Simulation summary

r2SCAN+rVV10 run on Rb4Cu2BiAs (space group Amm2) finished: electron mass (along a) = 0.25 m_e, electron mass (along c) = 0.28 m_e, electron mass (along b) = 0.37 m_e